| compound | symmetry | case | theory | remark | result |
|---|---|---|---|---|---|
| rhombohedral TiAlO3 | R3c | - | r2SCAN | doubtful: it includes the strain energy of another functional's geometry | enthalpy of formation -3.2 eV atom⁻¹ |
| monoclinic Cu2InScO4 | P2/m | - | PBEsol | doubtful | hole effective mass (harmonic mean over directions) 3.899 mₑ |
| rhombohedral CdHgSTe | R3m | -1.5% biaxial strain in the (0001) plane | PET-OMAD-S (machine-learned potential) | - | frequency of the lowest Γ-point optical mode (negative values denote imaginary frequencies) 24.34 cm^-1 |
| rhombohedral In2CN | R-3m | - | MACE-MPA-0 (machine-learned potential) | - | atomic volume 14 Å³/atom |
| rhombohedral GeSi11 | R3 | - | LDA | doubtful | static dielectric constant ε0 14 |
| hexagonal LiScO2 (lithium scandium oxide) | P-6m2 | - | MACE-MPA-0 (machine-learned potential) | without LO-TO splitting | highest phonon wavenumber at q = 0 (without LO–TO splitting) 460 cm^-1 |
| rhombohedral Li2NbBiO6 | R3 | - | PBE | - | atomic volume 12 Å³/atom |
| Pd2InGe | Pmn21 | - | PBEsol | - | enthalpy of formation -0.5 eV atom⁻¹ |
| tetragonal RhCuAl4 | I422 | +1.2% uniaxial strain along [001] | PBEsol | - | atomic volume 15 Å³/atom |
| monoclinic Gd2Mn3Sb4S12 | Cm | - | PBE+U | - | unit-cell edge length a 19.99 Å; b lattice parameter 3.867 Å; unit-cell parameter c 14.90 Å; conventional unit-cell parameter β 126.8 ° |
| cubic La2CoZrO6 | Fm-3m | - | PBE | not the ground state; doubtful | DOS within ~0.2 eV of EF 0.566 states/eV per atom; DOS spin polarization near EF -71.07 % |
| monoclinic Co4NiSi10 | C2/m | - | PBE | - | enthalpy of formation -0.5 eV atom⁻¹ |